LDA on r2SCAN+rVV10 geometries predicts that a free-standing (111) film of 6 cation layers cut from polar orthorhombic (Pca21) ZrO2 (polar axis c, with 1 × (OH⁻ added on the positive face and H⁺ added on the negative face), doped with 1 Ge for Zr per 46 Å² cell, dopants in the outermost cation layer at the polarization's positive face) (remark: the same calculation in r2SCAN+rVV10 missed its lab check) has a ΔE_seg(Ge) relative to the middle of the film, < 0 if favorable of -0.710 eV per Ge.